HSE06+D3 predicts that C14H6Mn2O6 [P-1] (at 6 GPa) has a maximum first-shell H–neighbour separation r_max of 1.072 angstrom and a volume change of -21.69 %.
PBEsol gives CdSeTe2Zn2 [P3m1] (-0.75% uniaxial strain along [11-20]) an atomic volume of 28 Å3/atom.
r2SCAN predicts that HfTaNbWC4 [Cm] (-1.5% uniaxial strain along [001]) has an electronic DOS in a window of about ±0.2 eV centered on the Fermi energy of 0.295 states/eV per atom, a total energy per atom referenced to zero strain of 4.095 meV/atom and a uniaxial tensile stress (negative in compression) of -7.805 GPa.
PET-OMat-S (machine-learned potential) predicts that C4MoNb3Ti2 [P3m1] has an enthalpy of formation of -0.4 eV per atom.